1. HNiOF (space group R3m), neutral H vacancy, 28-atom cell, from the pure elements: DFT-HSE06 (remark: doubtful: it includes the strain energy of another functional's geometry) formation energy E_f 2.92 eV
2. Ru2CuAl3 (space group P4/nmm, no. 129), V_Al^{0} defect (8-fold site), relative to the pure elements, supercell of 24 atoms: DFT-PBEsol formation energy E_f 2.42 eV
3. Rh2CuSi (space group P4/mmm, no. 123), He_i^{0} defect, relative to the pure elements, supercell of 32 atoms: DFT-r2SCAN formation energy E_f 4.11 eV
4. Cd2Hg2SSe3 (space group R3m, no. 160), Se_S^{0} defect, relative to the pure elements, supercell of 32 atoms: MACE-MPA-0 (machine-learned potential) formation energy E_f -0.06 eV
5. Cu2GaAlO4 (space group Pmma, no. 51), V_O^{0} defect (next to 1 Al, 1 Cu and 2 Ga), relative to the pure elements, supercell of 32 atoms: DFT-PBEsol formation energy E_f 4.79 eV
6. ZrF4, V_Zr^{0} defect in a sheet, in the zirconium-rich limit, using a cell of 40 atoms: PET-OMat-S (machine-learned potential) formation energy E_f 20.47 eV
7. In2GaPAs2 (space group Pm, no. 6), V_P^{0} defect (next to 3 Ga and 1 In), relative to the pure elements, supercell of 24 atoms: DFT-r2SCAN formation energy E_f 2.82 eV
8. Ga7P6As (space group R3, no. 146), V_Ga^{0} defect (site 2 of 3), relative to the pure elements, supercell of 28 atoms: DFT-r2SCAN formation energy E_f 4.69 eV
9. MgZn5S5Se (space group P3m1, no. 156), Zn_Mg^{0} defect, relative to the pure elements, supercell of 48 atoms: DFT (LDA) (remark: doubtful: it includes the strain energy of another functional's geometry) formation energy E_f 1.08 eV
10. CaSn2Sb (space group P4/mmm), neutral Sn vacancy, 32-atom cell, from the pure elements: r²SCAN+SOC (remark: doubtful: it includes the strain energy of another functional's geometry) formation energy E_f -0.02 eV
11. MgNbRuAl (space group F-43m, no. 216), Ru_Al^{0} defect, relative to the pure elements, supercell of 32 atoms: optB86b-vdW (remark: doubtful: it includes the strain energy of another functional's geometry) formation energy E_f 3.44 eV
12. TiPt4Se10 (space group P-3m1, no. 164), Se_Pt^{0} defect (site 2 of 2), relative to the pure elements, supercell of 45 atoms: r²SCAN+D3(BJ) formation energy E_f 1.97 eV